[r²SCAN+rVV10] BaSr₂Cl₆ [I4/mmm]: density = 2.89 g/cc, ΔE vs. competing phases = 158 meV per atom, cohesive energy per atom = 4.36 eV/atom
[r2SCAN] Cs₂Cu₃CdSe₄ [P4₂/mcm]: formation energy from the elements = -0.7 eV/atom
[r2SCAN] SiOS [Pm]: formation energy from the elements = -1.9 eV/atom
[r2SCAN] EuYbAg₂Sb₂ [P3m1]: density = 8.49 g/cc, ΔE vs. competing phases = 3 meV per atom, cohesive energy per atom = 3.32 eV/atom, density of states at the Fermi energy = 0.18 per eV per atom
[PBE] BiTh₂O₅ [C2/m]: magnetic moment = 0.0 μB per atom
[r2SCAN] Ni₃Sb [Pmmn]: magnetic moment = 0.0 μB per atom
[r²SCAN+U+rVV10] MnSbF₈ [P1̄]: formation energy from the elements = -2.6 eV/atom
[HSE06] Sr₂LaTaO₆ [R3̄]: formation energy from the elements = -3.2 eV/atom